Simulation summary

[PBEsol] Sn6As2Se3S (P-1), neutral Se vacancy defect (site 2 of 2), 36-atom cell, from the pure elements: ΔEf = 1.1 eV
[HSE06] double perovskite LiLa2RuO6, neutral La-on-Ru antisite, 40-atom cell, from the pure elements (remark: not the ground state; doubtful: it includes the strain energy of another functional's geometry): ΔEf = 1.7 eV
[HSE06] Y3Co2Al9 (C2/m), neutral Al-on-Y antisite (12-fold site), 28-atom cell, from the pure elements (remark: doubtful: it includes the strain energy of another functional's geometry): ΔEf = 2.8 eV
[PBEsol] Pb3Ti2SnO9 (Pmm2), neutral Ti vacancy defect, 30-atom cell, from the pure elements: ΔEf = 13.1 eV
[r2SCAN+rVV10] In2B2PAs3 (Cm), neutral As-on-B antisite (site 1 of 2), 32-atom cell, from the pure elements: ΔEf = 0.4 eV
[LDA] Sb4O5Br2 (P21/c), neutral Sb vacancy defect (3-fold site), 44-atom cell, from the pure elements (remark: doubtful: it includes the strain energy of another functional's geometry): ΔEf = 4.7 eV
[r2SCAN+D4] In2Ga2SSe3 (Pm), neutral Se-on-S antisite (next to 3 Ga), 32-atom cell, from the pure elements (remark: doubtful: it includes the strain energy of another functional's geometry): ΔEf = 0.2 eV
[HSE06] Hf2V2C3N (Pmmm), neutral H interstitial, 32-atom cell, from the pure elements (remark: doubtful: it includes the strain energy of another functional's geometry): ΔEf = 1.0 eV
[SCAN+rVV10] Hf2TaSe4Te2 (P3m1), neutral Ta vacancy defect, 36-atom cell, from the pure elements (remark: doubtful: it includes the strain energy of another functional's geometry): ΔEf = 1.5 eV
[PBEsol] MgNbRuAl (F-43m), neutral Ru-on-Al antisite, 32-atom cell, from the pure elements: ΔEf = 3.5 eV
[r2SCAN] MoPt2 (Cmcm), neutral Mo vacancy defect, 36-atom cell, Pt-rich: ΔEf = 1.8 eV
[r2SCAN+rVV10] SrRuP (P4/nmm), neutral P vacancy defect, 24-atom cell, from the pure elements: ΔEf = 5.1 eV
[r2SCAN] BaAu3Ga2 (P6/mmm), neutral interstitial H atom, 36-atom cell, from the pure elements: ΔEf = 0.3 eV
[r2SCAN+D3(BJ)+SOC] Hg2Zn2SeTe3 (P3m1), neutral Zn vacancy defect (site 2 of 2), 32-atom cell, from the pure elements (remark: doubtful: it includes the strain energy of another functional's geometry): ΔEf = 2.2 eV
[rev-vdW-DF2] W3MoS6Te2 (P-6m2), neutral Te-on-W antisite (next to 6 S), 36-atom cell, from the pure elements: ΔEf = 5.3 eV
[rMS-RPBEl] InAl3AsSb3 (Amm2), neutral Al vacancy defect (next to 1 As and 3 Sb), 32-atom cell, from the pure elements (remark: doubtful: it includes the strain energy of another functional's geometry): ΔEf = 2.9 eV
[MACE-MPA-0 (machine-learned potential)] TlCdCrCl6 (P312), neutral Cd-on-Cl antisite, 27-atom cell, from the pure elements: ΔEf = 2.7 eV
[r2SCAN+SOC] Zr2Zn3 (P4/mbm), neutral Zn-on-Zr antisite, 30-atom cell, Zr-rich (remark: doubtful: it includes the strain energy of another functional's geometry): ΔEf = 2.2 eV
[mBEEF] PtPdIn (C2/m), neutral Pt vacancy defect (next to 6 In, 4 Pd and 2 Pt), 36-atom cell, from the pure elements (remark: doubtful: it includes the strain energy of another functional's geometry): ΔEf = 1.1 eV
[LDA] CdHgZn2Se4 (P1), neutral Cd-on-Hg antisite, 32-atom cell, from the pure elements (remark: doubtful: it includes the strain energy of another functional's geometry): ΔEf = -0.6 eV
[PBEsol] ScMo2Al4 (I4/mmm), neutral interstitial C atom, 28-atom cell, from the pure elements: ΔEf = 1.3 eV
[rMS-RPBEl] ZrCu5Al7 (C2), neutral Al-on-Cu antisite (next to 6 Al and 4 Cu), 26-atom cell, from the pure elements (remark: doubtful: it includes the strain energy of another functional's geometry): ΔEf = 0.8 eV
[r2SCAN] Zr4TaN4 (I4/m), neutral Ta vacancy defect, 36-atom cell, from the pure elements: ΔEf = 2.4 eV
[LDA] Mg4Ag3Sn (R-3m), neutral Ag-on-Mg antisite (next to 7 Ag, 6 Mg and 1 Sn), 32-atom cell, from the pure elements (remark: doubtful: it includes the strain energy of another functional's geometry): ΔEf = 0.4 eV